ScAgTe2 [P-3m1] was studied in r2SCAN meta-GGA, where its E_form equals -0.94 eV per atom.